B2O6SnTi (R-3, no. 148) by MACE-MPA-0 (machine-learned potential) => shear modulus (Hill average) 44.40 GPa, Young's modulus (Hill average) 117.8 GPa, elastic constant C11 254.1 GPa, elastic constant C12 90.72 GPa, elastic constant C13 78.00 GPa, elastic constant C33 112.8 GPa
CuRuTa2 (Cmmm, no. 65) by SevenNet-0 (machine-learned potential) (remark: doubtful: it relaxed to a cell whose proportions differ from the given one's by over 8%) => shear modulus (Hill average) 28.14 GPa, Young's modulus (Hill average) 80.62 GPa, Poisson's ratio (Hill average) 0.432, longitudinal speed of sound in a polycrystal 4.132 km/s, transverse speed of sound in a polycrystal 1.425 km/s, elastic Debye temperature 192.3 K